Calculated properties

Formula; Space group; Case; Method; Result
NaFe4S4; P1; -; r²SCAN+rVV10; calculated direct gap Eg^dir 0.29 eV
LuCo2B6; Immm; compare: mixture; LDA against the same mixture; LDA energy relative to the mixture of competing phases 50 meV per atom
SrCa5P4; C2; -; LAK; cell volume per atom 30.1 Å³/atom
Cs2NaLaAs2; Ibam; -; r²SCAN with spin-orbit coupling; "spin splitting at the top of the valence band with the r2SCAN meta-GGA 0.000 meV; r2SCAN Rashba coefficient αR at the valence band maximum 0.00 eV Å; CB-edge spin splitting Δc from r2SCAN 0.000 meV; CBM Rashba splitting parameter calculated with r²SCAN 0.00 eV Å; valley splitting Δv of the valence band edge at the r²SCAN level 0.000 meV"
FeP2O6; C2/c; -; r²SCAN+U; heat of formation -2.29 eV/atom
Tl2PdSe2; Pbam; -; HSE06; calculated band gap 0.20 eV
Sr2CrUO6; P21/c; -; r²SCAN; calculated direct gap Eg^dir 1.76 eV
PNH2Br3; P-1; -; r²SCAN+D4; "crystal density 3.27 g/cm^3; signed distance to the hull of all other phases (positive above) 198 meV per atom"
CuNbI6; P1; -; r²SCAN+rVV10; "crystal density 5.44 g/cm^3; signed distance to the hull of all other phases (positive above) 12 meV per atom; cohesive energy Ec 2.89 eV/atom"
Rb2SrHfO4; P2/c; -; r²SCAN; net magnetic moment μ 0.00 Bohr magnetons per atom
ScTiN2; R-3m; -; derived from r²SCAN and from the RPA on formation and cohesion (on PBE's orbitals); RPA correction to the formation energy 0.17 eV/atom
Rb3AgCl2; P-62m; -; PBE; cell volume per atom 40.9 Å³/atom
HoTiSi; P4/nmm; -; r²SCAN; heat of formation -0.74 eV/atom
Nb2VCAs; Cmcm; -; r²SCAN; heat of formation -0.67 eV/atom
Ba3Mn4Ni2P6; Fmmm; -; r²SCAN; cell volume per atom 19.9 Å³/atom
Mn4SbTe3; P63/mmc; -; r²SCAN; "crystal density 6.38 g/cm^3; cohesive energy Ec 3.19 eV/atom; N(EF) 0.37 per eV per atom"